Computed values

Formula & Space group & System & Theory & Remark & Result \\
\hline
HZO & Pc & defect pair of Sc at the Hf position and H at an interstitial site (Sc$_{\mathrm{Hf}}$–H$_{\mathrm{i}}$), an ordered alloy, in its lowest form at each charge & DD-r²SCAN & the supercell may bias an open shell's anisotropy; not checked against measurements & strain derivative of the defect formation energy, dE_f/dε, for biaxial tension in the (001) plane, q = +1, E$_F$ at the VBM -9 meV/%; formation energy change per unit tensile strain under [100] uniaxial stress, q = +1, E$_F$ at the valence band maximum -13 meV/% \\
corundum (aluminum oxide) & - & defect pair of C at the O position and N at the O position (CO–NO), in its lowest form at each charge & HSE06 hybrid DFT & the spin is unsure; the supercell may bias an open shell's anisotropy; not checked against measurements & strain derivative of the defect formation energy, dE_f/dε, for biaxial tension in the (001) plane, q = +1, E$_F$ at the VBM -150 meV/%; minimum ∂E$_{form}$/∂ε over orientations, uniaxial tension along [100] with lateral relaxation, charge state +1, Fermi level at E$_v$ -80 meV/%; strain coefficient of the formation energy (tension positive) for uniaxial loading along [100] with free lateral relaxation, most positive over orientations, charge +1, Fermi level at E$_V$ -20 meV/% \\
monoclinic hafnia & P2$_1$/c & defect pair of F at the O position and In at the Hf position (FO–InHf), in its lowest form at each charge & DD-r²SCAN & the supercell may bias an open shell's anisotropy; not checked against measurements & strain derivative of the defect formation energy, dE_f/dε, for biaxial tension in the (001) plane, q = +1, E$_F$ at the VBM -41 meV/%; formation energy change per unit tensile strain under [100] uniaxial stress, q = +1, E$_F$ at the valence band maximum -2 meV/% \\
monoclinic zirconium dioxide & P2$_1$/c & Mo at the Zr position (MoZr), in its lowest form at each charge & DD-r²SCAN & the supercell may bias an open shell's anisotropy; not checked against measurements & strain derivative of the defect formation energy, dE_f/dε, for biaxial tension in the (001) plane, q = +1, E$_F$ at the VBM 136 meV/%; formation energy change per unit tensile strain under [100] uniaxial stress, q = +1, E$_F$ at the valence band maximum 69 meV/% \\